Computed values

1. (111) face of silicon with one hydrogen atom chemisorbed on each outermost atom, band of the Si-H stretch of SiH bonded to three Si (5 modes per cell) at the reacting site before the step Si-H* + SiMe3(NMe2) → Si-SiMe3* + HNMe2, 1.2 nm² supercell: r2SCAN+rVV10 (remark: not checked against measurements; this method's intensities are noisy on Si and Ge, and weak ones by twofold or more) out-of-plane IR intensity per cell 80 km/mol
2. Q³ α-cristobalite SiO₂(101) surface (4.9 SiOH nm⁻²), band of the O-H stretch of weakly hydrogen-bonded OH bonded to Si (2 modes per cell) at the reacting site before the step O-H* + HfCp(NMe2)3 → O-Hf(C5H5)(NMe2)2* + HNMe2, 1.6 nm² supercell: PBEsol (remark: not checked against measurements; rough, from few k-points) infrared band strength per cell, summed over the two in-plane axes 1100 km/mol
3. β-Si3N4(0001) with 6.0 NH2 and 6.0 NH per nm², band of the antisymmetric C-H stretch of CH3 bonded to O (mixed with the symmetric C-H stretch of CH3 bonded to C; 2 modes per cell) at the reacting site after the step N-H* + Hf(MeCp)2Me(OMe) → N-Hf(MeCp)2(OMe)* + CH4, 1.5 nm² cell: rev-vdW-DF2 (remark: not checked against measurements; the product may have lower forms) out-of-plane IR intensity per cell 23 km/mol
4. OH-terminated α-Al₂O₃(0001) with 15.3 bridging OH nm⁻², band of the bend of OH bonded to two Al (the 3rd highest in wavenumber of 3 such; one mode per cell) at the reacting site before the step O-H* + MoCl5 → O-MoCl4* + HCl, 1.4 nm² supercell: rev-vdW-DF2 (remark: not checked against measurements; less sure, as it couples to atoms that were held) out-of-plane IR intensity per cell 4.1 km/mol